DFT results

Compound  Space group  Theory  Remark  Sn4Hg2S3Te3–Sn4Hg2Se3Te3 mixing energy (Pm endmembers as reference) [meV per atom]
monoclinic Sn4Hg2Se2STe3  Pm, #6  PBE0-1/3  doubtful: it includes the strain energy of another functional's geometry  -2.475